Simulation summary

Calculations on La on Al's site next to La on Al's site in α-Al2O3 (R-3c) (in its lowest form at each charge) with DD-r2SCAN (remark: not checked against measurements) yield an algebraically smallest eigenvalue of Pij, the elastic dipole tensor, in the 0 charge state (positive if the crystal expands) of 36.9 eV, an intermediate eigenvalue of the elastic dipole tensor in charge state 0 (positive for lattice expansion) of 71.8 eV and a maximum eigenvalue of the elastic dipole tensor Pij for q = 0 (positive = expansive) of 75.6 eV.
With DD-r2SCAN, we obtain for C on O's site next to C on Si's site in α-quartz SiO2 (P3221) (in its lowest form at each charge) (remark: not checked against measurements) a lowest eigenvalue of the elastic dipole tensor in charge state +2, with the Fermi level at the VBM (positive for lattice expansion) of -19.0 eV, a middle principal elastic dipole moment at charge +2, Fermi level at VBM (sign convention: positive expands the crystal) of -5.3 eV and a largest elastic dipole eigenvalue at charge +2, Fermi energy at the valence-band maximum (positive if the lattice expands) of 6.4 eV.